[r²SCAN] RuCu3Al6 (No. 156), substitutional In on the Al site (site 1 of 6), 1 in 18: substitution energy = 0.67 eV
[r²SCAN] zinc silicate phase II, substitutional Zr on the Zn site, 1 in 8: substitution energy = -1.23 eV
[HSE] Hf3Zr4TaN8 (No. 166), substitutional Sc on the Zr site (site 1 of 2), 1 in 8: substitution energy = -0.82 eV
[r²SCAN] HfTiS2Se2 (No. 12), substitutional N on the S site, 1 in 12 (remark: doubtful: it includes the strain energy of another functional's geometry): substitution energy = 1.19 eV
[HSE] PbSnSTe (No. 2), substitutional As on the Te site (next to 4 Pb and 2 Sn), 1 in 8 (remark: doubtful: it includes the strain energy of another functional's geometry): substitution energy = 0.92 eV
[PET-OMat-S+D3(BJ) (machine-learned potential)] Ba2LaRuO6 (No. 2), substitutional Zr on the La site, 1 in 4 (remark: not the ground state): substitution energy = -1.14 eV
[r2SCAN+D3(BJ)-ATM+SOC] BeZn7Te8 (No. 38), substitutional Hg on the Zn site (site 1 of 4), 1 in 14 (remark: doubtful: it includes the strain energy of another functional's geometry): substitution energy = 0.77 eV
[r²SCAN] Pt7Cu2 (No. 162), substitutional Fe on the Cu site, 1 in 6: substitution energy = -0.68 eV
[PET-MAD-S 1.6 (machine-learned potential)] WC-type tantalum mononitride, substitutional Pd on the Ta site, 1 in 18: substitution energy = 3.14 eV
[r²SCAN] Pd6InSb (P-6m2), Zn substituting for In, 1 in 6: substitution energy = 0.52 eV
[GGA-PBEsol] In5AlNP5 (No. 1), substitutional O on the N site, 1 in 4: substitution energy = -2.52 eV
[DFT-LDA] GaAl4PAs4 (No. 1), substitutional Si on the As site (site 4 of 4), 1 in 12 (remark: doubtful: it includes the strain energy of another functional's geometry): substitution energy = 2.14 eV